First-principles data

compound  case  theory  d(H_ads–Ni_surf), shortest [angstrom]  d(H_ads–Al_surf), shortest [angstrom]
atomic hydrogen on the aluminum/nickel-terminated NiAl(110) surface precovered with iodine at 7.5 atoms/nm²  slab cell with a surface area of 0.94 nm²  rev-vdW-DF2  1.64  1.88